DFT results

rhombohedral SbSiTe₃ (space group R3̄) by r2SCAN+D4 → rigidity modulus 13 GPa, tensile modulus 33 GPa
monoclinic BaBr₂O₆ (space group C2/c) by diffusion Monte Carlo on cohesion (with LDA's fixed nodes, against r2SCAN+rVV10) → ΔE_coh (DMC − DFT) -0.26 eV/atom